optB86b-vdW on r2SCAN geometries predicts that Fe at the Ti position (FeTi) in RuTi (space group Pm-3m, cubic) (remark: not checked against measurements) has a heat of solution of iron (references: bulk Fe and bulk Ti) of 1.85 eV.